crystal & space group & case & method & remark & result \\
\hline
baddeleyite-type hafnia & - & substitutional niobium on the hafnium site complexed with substitutional silicon on the hafnium site, M$_{tot}$ = 2 μ_B at q = -1, M$_{tot}$ = 1 μ_B at q = -2, metastable state at q = -2 & HISS & such barriers missed their lab check, and real ones can be far lower & classical electron-capture energy barrier from the crossing of the configuration-coordinate curves, initial charge -1 0.11 eV \\
monoclinic zirconium dioxide & P2$_1$/c & substitutional selenium on the oxygen site, O site in a shell of 4 Zr, mean radius 2.21 Å, charge states +5 and +4 with net moments of 1 μB and 0 μB respectively & HSE06 & it has rearranged away from the named sites; one charge is never the lowest (negative U); an unsure charge correction; the host also self-traps holes; such barriers missed their lab check, and real ones can be far lower & classical barrier to hole trapping by the defect in charge state +4, from configuration-coordinate curves 0.10 eV; activation barrier for capture of a hole at charge +4, Marcus model 0.10 eV \\
4H-silicon carbide & - & silicon antisite on the carbon site complexed with a hydrogen interstitial, hexagonal C site, spin moment 1 μB in charge state 0 and 0 μB in charge state -1, metastable in charge state -1 & HSE06 & one charge is never the lowest (negative U); such barriers missed their lab check, and real ones can be far lower & classical electron-capture energy barrier from the crossing of the configuration-coordinate curves, initial charge 0 0.23 eV; Marcus barrier for electron capture in charge state 0 0.10 eV; classical barrier to hole trapping by the defect in charge state -1, from configuration-coordinate curves 0.86 eV; activation barrier for capture of a hole at charge -1, Marcus model 0.31 eV \\
theta-aluminum oxide & - & missing oxygen atom, O site type: 3 × Al at mean 1.79 Å, spin polarization 1 μB at q = +1 and 0 μB at q = 0, metastable minimum used for q = +1 & HISS & one charge is never the lowest (negative U); such barriers missed their lab check, and real ones can be far lower & classical electron-capture energy barrier from the crossing of the configuration-coordinate curves, initial charge +1 1.13 eV; Marcus barrier for electron capture in charge state +1 1.11 eV; classical barrier to hole trapping by the defect in charge state 0, from configuration-coordinate curves 0.60 eV; activation barrier for capture of a hole at charge 0, Marcus model 0.50 eV \\
alpha-quartz silicon dioxide & - & substitutional sulfur on the oxygen site complexed with substitutional zirconium on the silicon site, total magnetic moment 1 μB for q = +1 and 0 μB for q = 0 & r2SCAN & it has rearranged away from the named sites; one vibration describes it poorly; such barriers missed their lab check, and real ones can be far lower & classical barrier to hole trapping by the defect in charge state 0, from configuration-coordinate curves 0.00 eV; activation barrier for capture of a hole at charge 0, Marcus model 0.00 eV \\
HZO (HfZrO$_4$) & Pc & substitutional lanthanum on the hafnium site, total magnetic moment 2 μB for q = +1 and 1 μB for q = 0 & HSE06 & the same atoms are lower as another defect; from an extrapolated curve; such barriers missed their lab check, and real ones can be far lower & classical electron-capture energy barrier from the crossing of the configuration-coordinate curves, initial charge +1 2.24 eV \\
gallium(III) nitride (GaN) & - & substitutional phosphorus on the nitrogen site complexed with a fluorine interstitial, M$_{tot}$ = 0 μ_B at q = +3, M$_{tot}$ = 1 μ_B at q = +2, metastable state at q = +2 & HSE06 & it has rearranged away from the named sites; one charge is never the lowest (negative U); from an extrapolated curve; such barriers missed their lab check, and real ones can be far lower & classical electron-capture energy barrier from the crossing of the configuration-coordinate curves, initial charge +3 0.00 eV; Marcus barrier for electron capture in charge state +3 0.01 eV; activation barrier for capture of a hole at charge +2, Marcus model 0.46 eV \\
β-Ga2O3 & C2/m & Sr on Ga's site, on the Ga site with 6 O neighbours at a mean 2.00 Å, net spin 1 μB at charge 0 and 0 μB at charge -1 & r2SCAN & the same atoms are lower as another defect; the host also self-traps holes; from an extrapolated curve; such barriers missed their lab check, and real ones can be far lower & classical barrier to hole trapping by the defect in charge state -1, from configuration-coordinate curves 0.04 eV; activation barrier for capture of a hole at charge -1, Marcus model 0.09 eV \\